DFT (LDA) predicts that AlGaN<sub>2</sub>Y<sub>6</sub> (Fm-3m) (+6.75% shear strain between [110] and [001]) has a D(E) averaged from about 0.2 eV below to about 0.2 eV above E<sub>F</sub> of 0.365 states/eV per atom, an elastic strain energy of 19.15 meV atom⁻¹ and a shear stress τ of 4.468 GPa.
DFT (LDA) predicts that hexagonal GePd<sub>2</sub> (P-62m) has a D(E) averaged from about 0.2 eV below to about 0.2 eV above E<sub>F</sub> of 0.252 states/eV per atom.
DFT-PBEsol predicts that CTi<sub>6</sub> (P-31m) (on the lattice of Ti6N) has a D(E) averaged from about 0.2 eV below to about 0.2 eV above E<sub>F</sub> of 0.928 states/eV per atom.
DFT-PBEsol predicts that PSc<sub>2</sub>Sn (Cmcm) (on the lattice of Sc2GaP) has a D(E) averaged from about 0.2 eV below to about 0.2 eV above E<sub>F</sub> of 0.416 states/eV per atom.
DFT (LDA) gives EuScZn4 (Pmmm) a D(E) averaged from about 0.2 eV below to about 0.2 eV above E<sub>F</sub> of 0.885 states/eV per atom, a spin polarisation of the electronic states near the Fermi level of 38.92 % and a highest spin magnetic moment among all atomic sites of 6.650 μB.
HSEsol predicts that SrN2 (C2/c) has a D(E) averaged from about 0.2 eV below to about 0.2 eV above E<sub>F</sub> of 0.376 states/eV per atom.
BEEF-vdW gives GaMg<sub>2</sub>Pd<sub>2</sub> (Immm) a D(E) averaged from about 0.2 eV below to about 0.2 eV above E<sub>F</sub> of 0.372 states/eV per atom.
DFT-HSE06 predicts that CoAu3 (P4/mmm) (remark: not the ground state) has a D(E) averaged from about 0.2 eV below to about 0.2 eV above E<sub>F</sub> of 0.241 states/eV per atom, a spin polarisation of the electronic states near the Fermi level of -10.26 % and a highest spin magnetic moment among all atomic sites of 2.465 μB.